Calculated properties

## c-[C(CH(CH3)2)CH2CH2C(CH3)CHCH] adsorbed on Ru(10-15)
detailed balance with unit sticking on optB88-vdW//rev-vdW-DF2 results
remark: the same calculation in rev-vdW-DF2 missed its lab check on binding energies
log10 of the thermal desorption rate constant k_des in s⁻¹ at 200 °C: -14.9
log10 of the thermal desorption rate constant k_des in s⁻¹ at 300 °C: -8.9
log10 of the thermal desorption rate constant k_des in s⁻¹ at 400 °C: -4.8

## SiBr(CH3)3 on the (110) surface of tungsten
detailed balance with unit sticking on optB88-vdW//rev-vdW-DF2 results
remark: the same calculation in rev-vdW-DF2 missed its lab check on binding energies
log10 of the thermal desorption rate constant k_des in s⁻¹ at 200 °C: 7.6
log10 of the thermal desorption rate constant k_des in s⁻¹ at 300 °C: 9.0
log10 of the thermal desorption rate constant k_des in s⁻¹ at 400 °C: 10.0

## CH3CHNCH3 on the (111) surface of copper
detailed balance with unit sticking on rev-vdW-DF2 results
remark: this method missed its lab check on binding energies
log10 of the thermal desorption rate constant k_des in s⁻¹ at 200 °C: 9.4
log10 of the thermal desorption rate constant k_des in s⁻¹ at 300 °C: 10.5
log10 of the thermal desorption rate constant k_des in s⁻¹ at 400 °C: 11.3

## AlH2Br(ads) on Al3Ti(110) with Al termination
detailed balance with unit sticking on optB88-vdW//rev-vdW-DF2 results
remark: the same calculation in rev-vdW-DF2 missed its lab check on binding energies
log10 of the thermal desorption rate constant k_des in s⁻¹ at 200 °C: -2.3
log10 of the thermal desorption rate constant k_des in s⁻¹ at 300 °C: 1.1
log10 of the thermal desorption rate constant k_des in s⁻¹ at 400 °C: 3.4

## Ti(CH3CH(CH3)O)4 adsorbed on N/Ti-terminated TiN(100)
detailed balance with unit sticking on optB88-vdW//rev-vdW-DF2 results
remark: the same calculation in rev-vdW-DF2 missed its lab check on binding energies
log10 of the thermal desorption rate constant k_des in s⁻¹ at 200 °C: -22.9
log10 of the thermal desorption rate constant k_des in s⁻¹ at 300 °C: -14.9
log10 of the thermal desorption rate constant k_des in s⁻¹ at 400 °C: -9.3

## CH3CH2CH3 on the (111) surface of nickel
detailed balance with unit sticking on rev-vdW-DF2 results
remark: this method missed its lab check on binding energies
log10 of the thermal desorption rate constant k_des in s⁻¹ at 200 °C: 11.7
log10 of the thermal desorption rate constant k_des in s⁻¹ at 300 °C: 12.2
log10 of the thermal desorption rate constant k_des in s⁻¹ at 400 °C: 12.5

## Ir(C2H4)2(acac) on Ir(111), acac: acetylacetonate
detailed balance with unit sticking on r2SCAN+rVV10//rev-vdW-DF2 results
remark: the same calculation in rev-vdW-DF2 missed its lab check on binding energies
log10 of the thermal desorption rate constant k_des in s⁻¹ at 200 °C: -12.2
log10 of the thermal desorption rate constant k_des in s⁻¹ at 300 °C: -6.6
log10 of the thermal desorption rate constant k_des in s⁻¹ at 400 °C: -2.6

## TiCpCl3 adsorbed on Si-terminated C54-TiSi2(111)
detailed balance with unit sticking on rev-vdW-DF2 results
remark: this method missed its lab check on binding energies
log10 of the thermal desorption rate constant k_des in s⁻¹ at 200 °C: 11.3
log10 of the thermal desorption rate constant k_des in s⁻¹ at 300 °C: 12.3
log10 of the thermal desorption rate constant k_des in s⁻¹ at 400 °C: 12.9

## CH3CH(CH3)OH on the (111) surface of rhodium
detailed balance with unit sticking on r2SCAN+rVV10//rev-vdW-DF2 results
remark: the same calculation in rev-vdW-DF2 missed its lab check on binding energies; the slab's lower magnetic state isn't used
log10 of the thermal desorption rate constant k_des in s⁻¹ at 200 °C: 6.1
log10 of the thermal desorption rate constant k_des in s⁻¹ at 300 °C: 7.9
log10 of the thermal desorption rate constant k_des in s⁻¹ at 400 °C: 9.1

## CH2CHCCH adsorbed on Si-terminated PtSi(011) (axes b < a < c)
detailed balance with unit sticking on optB88-vdW//rev-vdW-DF2 results
remark: the same calculation in rev-vdW-DF2 missed its lab check on binding energies
log10 of the thermal desorption rate constant k_des in s⁻¹ at 200 °C: -10.8
log10 of the thermal desorption rate constant k_des in s⁻¹ at 300 °C: -5.7
log10 of the thermal desorption rate constant k_des in s⁻¹ at 400 °C: -2.1

## CH2NH on Al/Co-terminated CoAl(110)
detailed balance with unit sticking on optB88-vdW//rev-vdW-DF2 results
remark: the same calculation in rev-vdW-DF2 missed its lab check on binding energies
log10 of the thermal desorption rate constant k_des in s⁻¹ at 200 °C: -1.6
log10 of the thermal desorption rate constant k_des in s⁻¹ at 300 °C: 1.8
log10 of the thermal desorption rate constant k_des in s⁻¹ at 400 °C: 4.2

## adsorbed cyclo-CH2CH2CH2CH2CH2 on the Si-terminated (210) surface of TiSi (indexed with b < c < a)
detailed balance with unit sticking on optB88-vdW//rev-vdW-DF2 results
remark: the same calculation in rev-vdW-DF2 missed its lab check on binding energies
log10 of the thermal desorption rate constant k_des in s⁻¹ at 200 °C: 9.6
log10 of the thermal desorption rate constant k_des in s⁻¹ at 300 °C: 10.7
log10 of the thermal desorption rate constant k_des in s⁻¹ at 400 °C: 11.4

## Al(CH3)Cl2(ads) on Al3Ta(110) with Al termination
detailed balance with unit sticking on r2SCAN+rVV10//rev-vdW-DF2 results
remark: the same calculation in rev-vdW-DF2 missed its lab check on binding energies
log10 of the thermal desorption rate constant k_des in s⁻¹ at 200 °C: -5.0
log10 of the thermal desorption rate constant k_des in s⁻¹ at 300 °C: -1.2
log10 of the thermal desorption rate constant k_des in s⁻¹ at 400 °C: 1.4

## SiHF3(ads) on NiSi2(111) with Si termination
detailed balance with unit sticking on rev-vdW-DF2 results
remark: this method missed its lab check on binding energies
log10 of the thermal desorption rate constant k_des in s⁻¹ at 200 °C: 13.5
log10 of the thermal desorption rate constant k_des in s⁻¹ at 300 °C: 13.7
log10 of the thermal desorption rate constant k_des in s⁻¹ at 400 °C: 13.8

## AlF on Al/Rh-terminated RhAl(110)
detailed balance with unit sticking on rev-vdW-DF2 results
remark: this method missed its lab check on binding energies
log10 of the thermal desorption rate constant k_des in s⁻¹ at 200 °C: -14.3
log10 of the thermal desorption rate constant k_des in s⁻¹ at 300 °C: -9.1
log10 of the thermal desorption rate constant k_des in s⁻¹ at 400 °C: -5.4

## SiH3CH3 adsorbed on Si-terminated MnP-type RhSi(011) (axes b < a < c)
detailed balance with unit sticking on optB88-vdW//rev-vdW-DF2 results
remark: the same calculation in rev-vdW-DF2 missed its lab check on binding energies
log10 of the thermal desorption rate constant k_des in s⁻¹ at 200 °C: 11.1
log10 of the thermal desorption rate constant k_des in s⁻¹ at 300 °C: 11.8
log10 of the thermal desorption rate constant k_des in s⁻¹ at 400 °C: 12.3

## Si-terminated hexagonal MoSi2(10-11) with adsorbed H2
detailed balance with unit sticking on optB88-vdW//rev-vdW-DF2 results
remark: the same calculation in rev-vdW-DF2 missed its lab check on binding energies
log10 of the thermal desorption rate constant k_des in s⁻¹ at 200 °C: 11.2
log10 of the thermal desorption rate constant k_des in s⁻¹ at 300 °C: 11.1
log10 of the thermal desorption rate constant k_des in s⁻¹ at 400 °C: 11.1

## CO adsorbed on Si-terminated Mo3Si(110)
detailed balance with unit sticking on r2SCAN+rVV10//rev-vdW-DF2 results
remark: the same calculation in rev-vdW-DF2 missed its lab check on binding energies
log10 of the thermal desorption rate constant k_des in s⁻¹ at 200 °C: -1.8
log10 of the thermal desorption rate constant k_des in s⁻¹ at 300 °C: 1.2
log10 of the thermal desorption rate constant k_des in s⁻¹ at 400 °C: 3.3

## MoF4(ads) on Mo5Si3(110) with Si termination
detailed balance with unit sticking on rev-vdW-DF2 results
remark: this method missed its lab check on binding energies
log10 of the thermal desorption rate constant k_des in s⁻¹ at 200 °C: -7.7
log10 of the thermal desorption rate constant k_des in s⁻¹ at 300 °C: -3.0
log10 of the thermal desorption rate constant k_des in s⁻¹ at 400 °C: 0.2

## NH3 on the (0001) surface of cobalt
detailed balance with unit sticking on RPBE//rev-vdW-DF2 results
remark: the same calculation in rev-vdW-DF2 missed its lab check on binding energies
log10 of the thermal desorption rate constant k_des in s⁻¹ at 200 °C: 12.1
log10 of the thermal desorption rate constant k_des in s⁻¹ at 300 °C: 12.6
log10 of the thermal desorption rate constant k_des in s⁻¹ at 400 °C: 12.9

## HCN adsorbed on Si-terminated ZrSi2(021) (axes c < a < b)
detailed balance with unit sticking on rev-vdW-DF2 results
remark: this method missed its lab check on binding energies
log10 of the thermal desorption rate constant k_des in s⁻¹ at 200 °C: -1.5
log10 of the thermal desorption rate constant k_des in s⁻¹ at 300 °C: 1.7
log10 of the thermal desorption rate constant k_des in s⁻¹ at 400 °C: 4.0

## MoCp(CO)2(NO) adsorbed on Mo(321)
detailed balance with unit sticking on rev-vdW-DF2 results
remark: this method missed its lab check on binding energies
log10 of the thermal desorption rate constant k_des in s⁻¹ at 200 °C: -46.7
log10 of the thermal desorption rate constant k_des in s⁻¹ at 300 °C: -34.9
log10 of the thermal desorption rate constant k_des in s⁻¹ at 400 °C: -26.6

## TaF4(ads) on TaSi2(10-12) with Si termination
detailed balance with unit sticking on optB88-vdW//rev-vdW-DF2 results
remark: the same calculation in rev-vdW-DF2 missed its lab check on binding energies
log10 of the thermal desorption rate constant k_des in s⁻¹ at 200 °C: -7.0
log10 of the thermal desorption rate constant k_des in s⁻¹ at 300 °C: -2.8
log10 of the thermal desorption rate constant k_des in s⁻¹ at 400 °C: 0.1

## Al(CH3CH(CH2)CH3)2(CH3) adsorbed on Al-terminated γ-TiAl(110)
detailed balance with unit sticking on rev-vdW-DF2 results
remark: this method missed its lab check on binding energies
log10 of the thermal desorption rate constant k_des in s⁻¹ at 200 °C: 7.5
log10 of the thermal desorption rate constant k_des in s⁻¹ at 300 °C: 9.6
log10 of the thermal desorption rate constant k_des in s⁻¹ at 400 °C: 11.1